Simulation summary

According to MACE-MPA-0 (machine-learned potential), YScTa2O8 (space group P2, no. 3) (uniaxial strain ε = -1% along [010]) has a ΔE vs. the undeformed cell of 0.455 meV/atom and a uniaxial stress (tension positive) of -1.145 GPa.
At the MACE-MPA-0 (machine-learned potential) level, a sheet of MoSSe (+1.6% uniaxial strain in its plane, at right angles to a shortest lattice vector) shows a ΔE vs. the undeformed cell of 3.054 meV/atom and a uniaxial stress (tension positive) of 1.947 N/m.
At the LDA level, Si2GeSn (space group P-4m2) (-2.4% biaxial strain in the (001) plane) shows a ΔE vs. the undeformed cell of 11.42 meV/atom and a mean in-plane stress σ∥ (positive = tensile) of -3.288 GPa.
At the r2SCAN level, zircon-type YPO4 (sheared by +4.5% between the [100] and [001] axes) shows a ΔE vs. the undeformed cell of 5.824 meV/atom and a shear stress of 3.457 GPa.
At the PET-OMAD-S (machine-learned potential) level, Ga3AlP4 (space group Amm2) (+2% biaxial strain in the (001) plane, other dimensions held) shows a ΔE vs. the undeformed cell of 8.686 meV/atom and a mean in-plane stress σ∥ (positive = tensile) of 3.299 GPa.
At the PET-OMat-S (machine-learned potential) level, Ba2RuSnO6 (space group P4/mmm, no. 123) (uniaxial strain ε = -1% along [100]) shows a ΔE vs. the undeformed cell of 0.873 meV/atom and a uniaxial stress (tension positive) of -2.018 GPa.
At the LDA level, epsilon-InSe (space group P-6m2) (-1.6% biaxial strain in the (0001) plane) shows a ΔE vs. the undeformed cell of 3.970 meV/atom and a mean in-plane stress σ∥ (positive = tensile) of -1.442 GPa.
At the Tersoff (force field) level, GeSi7 (space group Amm2, no. 38) (+1% strain along [001], no Poisson relaxation) shows a ΔE vs. the undeformed cell of 0.873 meV/atom and a uniaxial stress (tension positive) of 1.388 GPa.